Computed values

We ran HSE06 on a neutral Nb vacancy in Ti4NbCN4 [R3m] (40-atom cell, from the pure elements) (remark: doubtful: it includes the strain energy of another functional's geometry) and found that its defect formation enthalpy ΔH$_{f}$ is 1.26 eV.
When the (11-20) surface of La2FeCoO6 [R-3] (8.2 Å film) is calculated with HSE06, the maximum spin magnetic moment on a single atom is 4.058 Bohr magnetons.